First-principles data

Formula & Symmetry & Theory & Average volume per atom [Å^3/atom] \\
\hline
AsInMg$_{4}$Te$_{4}$ & Cmc2$_{1}$ & hybrid DFT (HSE06) & 32.7 \\
As$_{3}$Ca$_{2}$CuGa$_{2}$ & P$\bar{6}$m2 & r2SCAN+rVV10 & 21.6 \\